[r²SCAN] MnZn₂WO₆ in R3, Cd_Mn, 1 out of 4 (remark: not the ground state): total magnetic moment per cell = 15 μB, largest single-site spin moment (m_max) = 4.262 μB
[PBEsol+D3] ordered Cd₀.₈Zn₀.₂S in I-4, N_S (next to 4 Cd), 6.67% N substitution (remark: doubtful): total magnetic moment per cell = 0.061 μB, largest single-site spin moment (m_max) = 0.020 μB
[PBEsol] Zr8Au in I4/mmm, (001) surface, 8.4 Å film: work function φ = 3.67 eV
[r²SCAN] ScZrSnC in P-6m2, Zr_Sc⁰, cell size N_atoms = 32: N(E) within ~0.4 eV of EF = 0.322 states/eV per atom
[N12-SX] ordered Cs₀.₅Na₂.₅Bi (11-20) surface in P3m1, 13.6 Å thick: calculated bandgap energy = 0.17 eV
[r²SCAN] In₂Al₂P₃As in Cmm2: a-axis lattice constant = 8.084 Å, lattice parameter b = 8.120 Å, cell parameter along the c axis = 5.744 Å
[PBEsol] Fe5Pt4Ni in Pmmm: cell volume per atom = 12.9 Å^3/atom
[r²SCAN] In₂Al₃P₃S₃ in Pmm2: ρ_calc = 3.245 g/cc, mean distance to the closest neighbouring atom = 2.336 Å, a-axis lattice constant = 3.912 Å, lattice parameter b = 11.90 Å, cell parameter along the c axis = 5.491 Å, average distance between Al and its 4 nearest neighbours = 2.355 Å
[HSE06] Ga₂Al₃N₄P in I-4m2, C_N (next to 4 Al), 1 out of 20: calculated largest spacing between adjacent energy levels near the Fermi level = 0.477 eV, calculated energy gap between occupied and unoccupied states = 0.000 eV
[DD-r2SCANH] Ba₃SiO₅ in P-43m, Bi_Si, 1 out of 4 (remark: doubtful): calculated largest spacing between adjacent energy levels near the Fermi level = 3.125 eV
[r2SCAN+D3(BJ)] Na₂CdGe₂S₆ in Cc, Au_Cd, 1 out of 4: total magnetic moment per cell = 1 μB, largest single-site spin moment (m_max) = 0.265 μB
[PBEsol] Sr₂Au in I4/mcm, Zn_Au, 1 out of 8: energy of substitution = 1.27 eV